| Compound | Symmetry | Functional | Theoretical least direct gap [eV] | Theoretical band gap with spin-orbit coupling [eV] | Theoretical least direct gap with spin-orbit coupling [eV] |
|---|---|---|---|---|---|
| Sr2Re6S11 | No. 167 | DFT-HSE06 | 2.23 | 1.99 | 2.04 |